Simulation summary

Fe3Co3RhAs [R-3m] by r²SCAN → enthalpy of formation -0.12 eV per atom
Cs6Te2S [No. 136] by PBE → total magnetic moment per atom 0.00 μB/atom
Li2SrTiO4 [No. 82] by r2SCANh → theoretical bandgap energy 5.61 eV
RbVO2 [No. 19] by r2SCAN+U → density 4.11 g/cm^3
Gd2O [Pn-3m] by r²SCAN → largest local moment 7.01 μ_B, saturation magnetic polarisation Js 0.00 T, unsigned degree of spin polarisation at EF 0.0 %, magnetic energy difference ΔE = E_other − EFM (lowest-energy other order) -52.4 meV per magnetic atom
AlPS4 [No. 137] by r2SCAN+rVV10 → theoretical Eg^dir 2.33 eV
Ti2CSb [No. 194] by r²SCAN → total magnetic moment per atom 0.00 μB/atom
TlAs4O6F [P1] by rev-vdW-DF2 → atomic volume 18.5 Å3/atom